Simulation summary

We ran rev-vdW-DF2 on the reaction SiHF* → SiF* + H* on Si-terminated HfSi(210) (axes b < c < a) and found that its Si–H distance in the transition state, breaking bond is 2.17 angstrom, its TS imaginary mode frequency with a frozen slab (absolute value) is 613 1/cm, its net Bader charge on the adsorbate in the activated complex is -0.75 e and its ZPE difference between transition state and initial state is -0.08 eV.
We ran rev-vdW-DF2 on the reaction SiH$_3$Cl* → SiH$_2$Cl* + H* on Si-terminated CoSi$_2$(111) precovered with 6.3 CH$_2$CHCH$_2$ per nm² (in-plane cell area 1.12 nm²) (remark: the barrier may be too high, as the path starts above the reactants' lowest state; the surface itself rearranges; the layer rearranges into a higher form than its reference, and a lower one may exist; the search may have missed a lower arrangement of the layer; a lower path may have been missed; DFT didn't follow the whole path) and found that its Si–H distance in the transition state, breaking bond is 1.79 angstrom, its TS imaginary mode frequency with a frozen slab (absolute value) is 892 1/cm, its net Bader charge on the adsorbate in the activated complex is -0.29 e and its ZPE difference between transition state and initial state is -0.04 eV.
We ran rev-vdW-DF2 on the surface step Si$_2$H$_6$* + F* → SiH$_3$SiH$_2$* + HF* on the Si-terminated TaSi$_2$(10$\bar{1}$2) surface carrying 15.7 preadsorbed F per nm² (in-plane cell area 1.53 nm²) (remark: the layer has a lower arrangement that the search missed; the surface itself rearranges; the layer rearranges into a lower form than its reference; the search may have missed a lower arrangement of the layer; may include a further rebuilding of the surface) and found that its Si–H distance in the transition state, breaking bond is 1.87 angstrom, its length of the forming H-F bond in the transition state is 1.19 angstrom, its TS imaginary mode frequency with a frozen slab (absolute value) is 795 1/cm, its net Bader charge on the adsorbate in the activated complex is -0.14 e and its ZPE difference between transition state and initial state is -0.11 eV.
We ran rev-vdW-DF2 on the reaction SiH$_4$* → SiH$_3$* + H* on Si-terminated Mo$_3$Si(110) precovered with 3.7 PF$_3$ per nm² (in-plane cell area 1.35 nm²) (remark: the layer rearranges into a higher form than its reference, and a lower one may exist) and found that its Si–H distance in the transition state, breaking bond is 2.38 angstrom, its TS imaginary mode frequency with a frozen slab (absolute value) is 431 1/cm, its net Bader charge on the adsorbate in the activated complex is -0.41 e and its ZPE difference between transition state and initial state is -0.08 eV.